1. Sr3CdO [P4/mmm, tetragonal]: DFT (r2SCAN) max. atomic moment 0.19 Bohr magnetons, μ_0M_s 0.00 T, absolute value of the spin polarization at E_F 0.00 %, energy of the lowest non-ferromagnetic order relative to the ferromagnetic state -18 meV per magnetic atom
2. La6Fe9Al4As [I4/mcm, tetragonal]: DFT (r2SCAN) (remark: the magnetic order is undecided) max. atomic moment 2.75 Bohr magnetons, μ_0M_s 0.00 T, absolute value of the spin polarization at E_F 0.00 %, energy of the lowest non-ferromagnetic order relative to the ferromagnetic state -2 meV per magnetic atom
3. Ca2Co12P7 [P-6, hexagonal]: DFT (r2SCAN) max. atomic moment 1.37 Bohr magnetons, μ_0M_s 0.36 T, absolute value of the spin polarization at E_F 47 %, energy of the lowest non-ferromagnetic order relative to the ferromagnetic state 22 meV per magnetic atom
4. VNi4Ge [C2/m]: DFT (r2SCAN) (remark: the magnetic order is undecided) max. atomic moment 0.29 Bohr magnetons, μ_0M_s 0.00 T, absolute value of the spin polarization at E_F 0.00 %, energy of the lowest non-ferromagnetic order relative to the ferromagnetic state -4 meV per magnetic atom